a (010)-oriented orthorhombic HfWCo2Si2 surface (space group Pmc2_1, #26) (d_slab = 21.2 Å) was studied in DFT (PBE), where its surface energy equals 2.74 J/m2.

Within PET-OMat-S (machine-learned potential), the (110) surface of B2 CoAl (space group Pm-3m) (22.2 Å film) is found to have a surface energy of 2.08 J/m2.

a (010)-oriented orthorhombic RuNiGe2 surface (space group Pmc2_1, #26) (d_slab = 12.3 Å) was studied in MACE-MPA-0 (machine-learned potential), where its surface energy equals 2.11 J/m2.

Within PET-OMat-S (machine-learned potential), a (11-20)-oriented hexagonal Ni2AsBi surface (space group P-6m2, #187) (d_slab = 7.6 Å) is found to have a surface energy of 0.75 J/m2.

a (010)-oriented elemental gallium-I surface (d_slab = 7.6 Å) was studied in r2SCAN+D3(BJ) (remark: doubtful: it includes the strain energy of another functional's geometry), where its surface energy equals 1.16 J/m2. Experiment gives Ga (Cmce) a mean surface energy of 0.767 J/m² (283 to 293 K).

a (111)-oriented cuprite red copper oxide surface (d_slab = 9.7 Å) was studied in DFT (PBEsol), where its surface energy equals 0.91 J/m2.

The (110) surface of EuB6 (space group Pm-3m) (8.8 Å film) was studied in PET-OMat-S (machine-learned potential), where its surface energy equals 2.65 J/m2.

a (100)-oriented rutile vanadium(IV) oxide surface (space group P4_2/mnm, #136) (d_slab = 11.4 Å) was studied in MACE-MPA-0 (machine-learned potential), where its surface energy equals 0.77 J/m2.

Within PET-OMat-S (machine-learned potential), the (100) surface of GaPb2Sn2 (space group P2/c) (18.3 Å film) is found to have a surface energy of 0.32 J/m2.

a (100)-oriented tetragonal In5As3Sb2 surface (space group I-4m2, #119) (d_slab = 8.9 Å) was studied in DFT (PBEsol), where its surface energy equals 0.48 J/m2.

a (10-10)-oriented gallium mononitride surface (d_slab = 8.4 Å) was studied in DFT-LDA (remark: doubtful: it includes the strain energy of another functional's geometry), where its surface energy equals 1.81 J/m2.

Within r2SCAN meta-GGA, a (11-20)-oriented rhombohedral In3Ga2P2As3 surface (space group R3m, #160) (d_slab = 4.1 Å) is found to have a surface energy of 0.50 J/m2.

Within r2SCAN meta-GGA, a (11-20)-oriented rhombohedral InAlAsSb surface (space group R3m, #160) (d_slab = 8.8 Å) (remark: doubtful: it includes the strain energy of another functional's geometry) is found to have a surface energy of 0.59 J/m2.

a (11-20)-oriented trigonal PtNiAl3 surface (space group P3m1, #156) (d_slab = 4.1 Å) was studied in SevenNet-0 (machine-learned potential), where its surface energy equals 1.28 J/m2.

Within DFT (PBE), a (100)-oriented orthorhombic TaMo surface (space group Cmmm, #65) (d_slab = 6.5 Å) is found to have a surface energy of 3.31 J/m2.

a (001)-oriented monoclinic Ta3Ge4Si2 surface (space group C2, #5) (d_slab = 6.7 Å) was studied in optB86b-vdW (remark: doubtful: it includes the strain energy of another functional's geometry), where its surface energy equals 2.33 J/m2.